Calculated properties

When a free-standing (110) film of 4 cation layers cut from non-polar orthorhombic (Pbcn) HfO2 (indexed on a 4.9 × 5.7 × 5.2 Å cell, bare) is calculated with r2SCAN+rVV10 (remark: not checked against measurements), the specific surface energy (mean of both faces) is 1.82 J m-2, the relative energy ΔE referenced to monoclinic P21/c bulk is 676.7 meV per cation, the ΔE_bulk of the parent phase relative to the m-phase (P21/c) is 120.4 meV per cation and the vacuum-level difference ΔE_vac between the two sides (absolute value) is 0.00 eV.
When an M-phase (P21/c) ZrO₂ (010) film with 6 layers of metal ions and vacuum on both sides (with 1 HCl taken up on each face per 27 Å² cell) is calculated with r2SCAN on r2SCAN+rVV10 geometries (remark: not checked against measurements), the specific surface energy (mean of both faces, relative to the crystal and free HCl at 0 K) is 0.72 J m-2, the energy with respect to the bulk monoclinic (P21/c) phase and isolated HCl at 0 K is 200.5 meV per cation and the E_ads per HCl on the clean slab (negative if exothermic) is -1.118 eV.
We ran PBEsol on r2SCAN+rVV10 geometries on a free-standing (101) slab of polar orthorhombic (Pca21) Hf₀.₅Zr₀.₅O₂ with 8 cation layers (polar axis c, Hf and Zr in alternate planes, with 3 H2O taken up on each face and 1 × (H⁺ taken off on the positive face and H⁺ added on the negative face) per 37 Å² cell) (remark: not checked against measurements) and found that its specific surface energy (mean of both faces, relative to the crystal and free H2O at 0 K) is -0.19 J m-2, its energy with respect to the bulk monoclinic (P21/c) phase and isolated H₂O at 0 K is 0.3 meV per cation, its ΔE_bulk of the parent phase relative to the m-phase (P21/c) is 55.2 meV per cation and its H₂O uptake energy per cell with respect to the clean slab (negative values favor uptake) is -9.295 eV.